| Crystal | Space group | Functional | Lowest optical phonon at the zone centre (negative if imaginary) [cm⁻¹] |
|---|---|---|---|
| CdO | P6$_{3}$mc, hexagonal | DFT-r2SCAN | 16.21 |